Computed values

## restructured form of amorphous Al₂O₃ with F, one impact of a neutral 50 eV Ar atom, perpendicular incidence, impact site 0.1 Å from the centre of the largest hollow among the top atoms, path missing Al (1.4 Å below the top) by 0.39 Å and O (0.9 Å below the top) by 1.55 Å, slab temperature 0 K
r2SCAN molecular dynamics results
remark: one trajectory, not a mean; a learned potential made the glass
projectile–Al d_min over the whole run: 1.35 Å
projectile–F d_min over the whole run: 2.26 Å
projectile–O d_min over the whole run: 1.84 Å
maximum Al recoil energy in the slab: 21.05 eV
maximum O recoil energy in the slab: 18.51 eV
maximum F recoil energy in the slab: 0.32 eV